At the DFT (r2SCAN) level, K$_3$RbNa$_4$Te$_4$ in P$\bar{4}$3m (remark: doubtful: it includes the strain energy of another functional's geometry) shows an E$_{mix}$ (ref. RbNaTe and KNaTe, both F$\bar{4}$3m) of 1.465 meV per atom.